Simulation summary

interstitial Cl in amorphous In-Ga oxide (In:Ga = 1:2), at a site where it rests at charge -1 as a chloride ion, with Cl bonded to Ga at 2.27 Å, Ga at 2.61 Å, Fermi level at the conduction band minimum, against ½Cl2
functional: HISS
remark: a learned potential made the glass; not checked against measurements; one site in one model
charged-state formation energy (q = -1): -1.04 eV

c-Si, vacancy-oxygen pair (V_Si–O_i), charge +1, spin 1/2, about C2v symmetry, nucleus: Si with 4 Si at 2.36 Å, 5.74 Å from the atom with the most spin, mean of 4 alike
functional: PBEsol on HSE06 geometries
remark: another electronic state than HSE06's; the isotropic part lacks core polarization
isotropic hyperfine constant a(²⁹Si): -3.76 MHz
²⁹Si anisotropic hyperfine parameter b (with A∥ = a + 2b): -1.15 MHz

bare (100) face of copper, reaction BuSH → SBu* + H* (by S-H scission; BuSH = butanethiol), 1.01 nm² cell, gas at 10 Pa
functional: transition-state theory on optB88-vdW//r2SCAN+rVV10
remark: r2SCAN+rVV10 missed its lab check on sticking probabilities
Arrhenius activation energy for reaction from the adsorbed state (250 °C): 0.38 eV
log10 of the first-order rate constant for reaction of the adsorbed species, in s⁻¹, at 250 °C: 9.5
log10 of the reverse rate constant in s⁻¹ at 250 °C: 1.5
log10 of the reactive uptake coefficient at 250 °C: 0.0

amorphous phase of In-Ga-Zn-O with 2:2:1 cation stoichiometry, O atom (bonded to 1 In, 1 Ga and 1 Zn at 1.78 to 2.16 Å), defect-free, quenched sample 4
functional: LAK on r2SCAN geometries
remark: such values missed their lab check; a learned potential made the glass
¹⁷O C_Q: -3.16 MHz

HCN on the Si-terminated (021) facet of TiSi2 in the C49 structure (axis convention a < c < b)
functional: rev-vdW-DF2
smallest bond length between C of the adsorbate and Si of the surface: 1.91 Å
smallest bond length between C of the adsorbate and Ti of the surface: 2.21 Å
smallest bond length between N of the adsorbate and Si of the surface: 1.81 Å
smallest bond length between N of the adsorbate and Ti of the surface: 2.16 Å
internal C-H bond length of the adsorbate: 1.10 Å
internal C-N bond length of the adsorbate: 1.39 Å

rutile TiO2 with 2 Ga for Ti and 1 O vacancy in 8 formula units, lowest arrangement found, (101) film clamped to the lattice of SnO2, space group P1, the ideal rutile cell's axes, single domain at 0 K and fixed strain
functional: DFT (PBEsol)
remark: the same calculation in r2SCAN+rVV10 missed its lab check; for one orientation of the dopants; the cell is polar, so this may be a frozen ferroelectric's response; r2SCAN+rVV10 missed a lab check of how strain shifts anatase's soft mode; undoped rutile TiO2 comes out much too soft
induced out-of-plane polarisation at a field of 1 MV/cm, in the softer sense: 5.08 μC/cm2
energy density ∫E dP on charging to 1 MV/cm in the softer of the two out-of-plane directions: 2.61 J/cm³

silicon dangling bond with two N neighbors and one O neighbor, near the interface between Si(001) and Si4O5N2, 4.1 Å into the amorphous Si4O5N2 from interface 1, total charge 0, reaction: Si-Cl + H2O → Si-OH + HCl
functional: DFT (r2SCAN)
remark: one path at one site in one model; an end point may not be fully relaxed; not checked against measurements
reverse energy barrier: 0.79 eV

subsurface F interstitial in RhAl(110) (Al/Rh termination), 1.3 F atoms/nm², most stable site 2.15 to 4.3 Å deep
functional: BEEF-vdW on rescaled rev-vdW-DF2 geometries
remark: the same calculation in rev-vdW-DF2 missed its lab check on pure metals; reference state: has an imaginary mode, so a lower structure may lie near
E_rel with respect to F_ads: 4.60 eV

uncovered W(110) substrate, one impact of a neutral 35 eV Ar atom, incident along the normal, aimed at a point 0.1 Å from the highest W atom, on a line that passes 0.10 Å from W at the top and 1.48 Å from W 2.1 Å below the top, slab at 0 K, depths below the host's highest atom, negative above it
functional: r2SCAN molecular dynamics
remark: one trajectory, not a mean
projectile depth after 1 fs: -4.27 Å
projectile depth after 6 fs: -3.62 Å
projectile depth after 11 fs: -2.97 Å
projectile depth after 16 fs: -2.32 Å
projectile depth after 21.3 fs: -1.68 Å
projectile depth after 26.1 fs: -1.36 Å

wz-AlN:Ca,V with 8.33% Ca and 4.17% V as percentages of all cation sites, stress-free, one quasi-random Al42Ca4V2N48 cell, single domain
functional: r2SCAN+rVV10
remark: not checked against measurements
elastic stiffness constant C11: 345 GPa
elastic stiffness constant C12: 136 GPa
elastic stiffness constant C13: 117 GPa
elastic stiffness constant C33: 308 GPa
elastic stiffness constant C44: 104 GPa

the reaction Al(CH3)ClF* → Al(CH3)F* + Cl* on Al-terminated RuAl(100)
functional: r2SCAN+rVV10//rev-vdW-DF2
remark: the same calculation in rev-vdW-DF2 missed its lab check
forward barrier Ea,fwd, referenced to the adsorbed reactant: 0.75 eV
transition-state energy relative to the gas-phase reactant: -1.79 eV

2,4-dimethyl-1,3-pentadiene adsorbed on α-cristobalite SiO2(101) with 4.9 single silanols per nm², coverage 0.61 per nm², intact
functional: HSE06-D3//r2SCAN+rVV10
remark: the same calculation in r2SCAN+rVV10 missed its lab check
adsorption energy, negative when adsorption is favourable: -0.79 eV

amorphous InGaZnO4 (cooled at 3 K/ps), O atom (bonded to 2 In and 1 Zn; 2.97 Å from the defect) at an O vacancy (charge 0; the missing O was bonded to 2 Ga and 1 Zn; nearest metals Ga at 1.4 Å, Zn at 1.4 Å, Ga at 2.1 Å, Zn at 3.5 Å and Zn at 3.6 Å)
functional: DFT (r2SCAN)
remark: such values missed their lab check; a learned potential made the glass
¹⁷O C_Q: 6.05 MHz
electric field gradient asymmetry parameter: 0.34

the gas-phase dissociative ionization e⁻ + MoF2Cl → MoFCl + F⁺ + 2 e⁻
functional: CCSD(T)//ωB97X-D3(BJ)
remark: not checked against measurements
thermochemical threshold at 0 K: 22.64 eV

zinc-blende AlAs (F-43m), vacancy of Al next to a vacancy of As, in its lowest form at each charge
functional: DFT (r2SCAN)
remark: not checked against measurements
E(0/2-) - E_VBM: 0.91 eV
dε(0/-2)/dP, referenced to the VBM: -81 meV/GPa
pressure coefficient of EC − ε(0/-2): 61 meV/GPa

gaseous ClF3⁺, doublet, cation of: chlorine trifluoride
functional: ωB97X-D3(BJ)
ω_1 (harmonic, 6 modes in ascending order): 268 cm⁻¹
ω_2 (harmonic, 6 modes in ascending order): 375 cm⁻¹
ω_3 (harmonic, 6 modes in ascending order): 475 cm⁻¹
ω_4 (harmonic, 6 modes in ascending order): 656 cm⁻¹
ω_5 (harmonic, 6 modes in ascending order): 760 cm⁻¹
ω_6 (harmonic, 6 modes in ascending order): 875 cm⁻¹

isolated neutral S–Ru atom pair, lowest electronic state found, relative to the separate atoms
functional: scalar-relativistic ωB97M-V
remark: not checked against measurements
interatomic potential at 0.25 Å: 7637.5 eV
interatomic potential at 0.3 Å: 5038.3 eV
interatomic potential at 0.35 Å: 3509.8 eV
interatomic potential at 0.4 Å: 2467.8 eV
interatomic potential at 0.45 Å: 1759.1 eV
interatomic potential at 0.5 Å: 1289.2 eV

amorphous HfO2 with 6.7 OH per nm², reaction C6H5S* + H* → PhSH at a full inhibitor layer of benzenethiol (bound by PhSH + OH* → C6H5S* + H2O; 4.2 per nm²), 1.19 nm² cell
functional: transition-state theory on ωB97M-V//r2SCAN+rVV10
remark: r2SCAN+rVV10 missed its lab check on layers' densities and losses; one patch of a glass that a learned potential made
Arrhenius Ea of the forward reaction at 250 °C: 0.64 eV
lg(k_forward/s⁻¹) at 250 °C: 6.8
log10 of the reverse rate constant in s⁻¹ at 250 °C: 8.9
EA (Arrhenius) for volatile product desorption at 250 °C: 1.28 eV
log10 of the desorption rate constant of the gaseous product in s⁻¹ at 250 °C: 5.7

ZnEt2 adsorbed on β-Si3N4(0001) with 6.0 NH2 and 6.0 NH per nm², coverage 0.67 per nm², intact
functional: r2SCAN+rVV10
shortest Zn_ads–N_surf bond distance: 2.21 Å
largest change in Zn–C bond distance upon adsorption: 0.046 Å

gas-phase reaction Zr(NMe2)(OiPr)3 → Zr(NMe2)(OiPr)2 + OiPr
functional: PBE0-D3(BJ)
d(Zr-O) to the leaving ligand in the reactant: 1.939 Å
total Wiberg-Mayer bond order to the dissociating ligand: 0.94
relaxed force constant of the bond that breaks: 320 N/m
QTAIM charge of the leaving ligand in the reactant: -0.66 e
non-ZPE-corrected dissociation energy to fragments in their unrelaxed geometries: 506 kJ/mol

gaseous Ta(tBu)F4, name: (tert-butyl)tetrafluorotantalum
functional: ωB97X-D3(BJ)
largest ∠F–Ta–F: 172 °

amorphous phase of In-Ga-Zn-O with 3:2:1 cation stoichiometry, O vacancy holding one H (charge 0; as H on metal; the missing O was bonded to 2 In and 1 Ga; nearest metals Ga at 1.9 Å, In at 2.0 Å, In at 2.3 Å, Ga at 3.3 Å and Zn at 3.4 Å)
functional: hybrid DFT (HSE06)
remark: not checked against measurements; a learned potential made the glass; it may ionize in a larger cell
energy relative to the average of the two neighboring charge states (positive if this form is never stable): 1.21 eV

second saddle point along the reaction path for Ga–Sb bond rupture by HCl in water-solvated Ga(OH)2(H2O)-SbH2 (cluster model for GaSb), 3 further explicit waters, etchant at 1 mol/L, its parts already together, a path on which the metal first binds the new group; at this point: 2 H transfers
functional: B3LYP-D4/C-PCM
Ga(central)–Sb(leaving) bond length: 2.638 Å
imag. freq. (abs. value): 792 cm⁻¹

Rh adatom on a free-standing 1H-MoS2 monolayer with a single top-side S vacancy, biaxially stretched by 6%
functional: RPBE on r2SCAN+rVV10 geometries
remark: the same calculation in r2SCAN+rVV10 missed its lab check
depth of the deepest binding site below the free-atom energy (positive if bound): 4.39 eV
ETS − E_free atom for penetration through the sheet: -2.90 eV
energy change from an adatom on the pristine sheet to the most stable site: -1.62 eV
energy of the penetration transition state referenced to the adatom on the pristine sheet: -0.13 eV